With rev-vdW-DF2, we obtain for NH on Rh(100) (1.16 nm² surface supercell) (remark: lies above a mixture of thinner and denser layers in rev-vdW-DF2) a mean energy of formation per adsorbate from NH3(g) and H2(g) at 8.6 per nm² of 0.03 eV.
Calculations on CHC adsorbates on η2-CuAl(001) with Al/Cu termination, b < c < a axis convention (1.23 nm² surface supercell) with RPBE//rev-vdW-DF2 (remark: not checked against measurements; the surface itself rearranges) yield a mean energy of formation per adsorbate from CH4(g) and H2(g) at 4.1 per nm² of 4.22 eV, a mean energy of formation per adsorbate from CH4(g) and H2(g) at 5.7 per nm² of 4.27 eV, a mean energy of formation per adsorbate from CH4(g) and H2(g) at 8.1 per nm² of 4.39 eV, a mean energy of formation per adsorbate from CH4(g) and H2(g) at 9.7 per nm² of 4.49 eV and a mean energy of formation per adsorbate from CH4(g) and H2(g) at 10.6 per nm² of 4.55 eV.
With optB88-vdW//rev-vdW-DF2, we obtain for a CH3O adlayer on the Al/Cu-terminated (101) surface of θ-CuAl2 (1.41 nm² surface supercell) (remark: not checked against measurements; lies above a mixture of thinner and denser layers in rev-vdW-DF2) an average formation energy ΔE_form per adsorbed species at 2.8 adsorbates/nm², with gaseous CH4, H2O and H2 as references of -0.30 eV.
With rev-vdW-DF2, we obtain for homoatomic Ir adatoms on the iridium (100) surface (1.19 nm² surface supercell) (remark: not checked against measurements; lies above a mixture of thinner and denser layers in rev-vdW-DF2) an average formation energy per adsorbate with respect to solid Ir, 2.5 adsorbates/nm² of 0.44 eV, an average formation energy per adsorbate with respect to solid Ir, 5.0 adsorbates/nm² of 0.32 eV, an average formation energy per adsorbate with respect to solid Ir, 7.6 adsorbates/nm² of 0.22 eV and an average formation energy per adsorbate with respect to solid Ir, 10.1 adsorbates/nm² of 0.12 eV.
With optB88-vdW//rev-vdW-DF2, we obtain for an adlayer of EtCp on Al-terminated Ni2Al3(10-11) (1.21 nm² cell) (remark: not checked against measurements) a mean energy of formation per adsorbate from CH4(g) and H2(g) at 0.8 per nm² of 5.18 eV, a mean energy of formation per adsorbate from CH4(g) and H2(g) at 1.7 per nm² of 5.29 eV, a mean energy of formation per adsorbate from CH4(g) and H2(g) at 2.5 per nm² of 5.42 eV, a mean energy of formation per adsorbate from CH4(g) and H2(g) at 3.3 per nm² of 5.74 eV and a mean energy of formation per adsorbate from CH4(g) and H2(g) at 4.1 per nm² of 6.00 eV.